DFT results

r²SCAN+SOC predicts that antimony at the silicon position (SbSi) in monoclinic La4SiAs2Se (space group P2/m) (1 in 4) (remark: doubtful: it includes the strain energy of another functional's geometry) has a ΔE_sub of -1.73 eV. HSE06 gives sulfur at the phosphorus position (SP) (next to 4 Nb, 4 P and 1 Ta) in tetragonal TaNbSi2P2 (space group P4mm) (1 in 16) a D(E) averaged from about 0.4 eV below to about 0.4 eV above E_F of 0.187 states/eV per atom.